With r²SCAN, we obtain for CrLiPBr [#156] a magnetization M of 0.75 μB per atom.
With LDA, we obtain for the PtIrMn₂(001) surface [#12] (4.3 Å slab) (remark: not the ground state) a magnetization M of 1.73 μB per atom.
With WC, we obtain for VMn₂PO₇ [#8] a magnetization M of 0.91 μB per atom.
Calculations on Co₃Ir [#187] with r²SCAN yield a magnetization M of 1.51 μB per atom.
Calculations on the NiCo₂Mo₂(110) surface [#139] (7.4 Å slab) with GGA-PBEsol yield a magnetization M of 0.54 μB per atom.
With GGA-PBEsol, we obtain for the Co₂Fe(0001) surface [#164] (12.3 Å slab) a magnetization M of 1.98 μB per atom.
Calculations on the CoZrH₃(100) surface [#63] (7.1 Å slab) with GGA-PBE yield a magnetization M of 0.16 μB per atom.
With GGA-PBE, we obtain for the Cu3Au-type MnPt₃(111) surface (6.8 Å slab) a magnetization M of 1.16 μB per atom.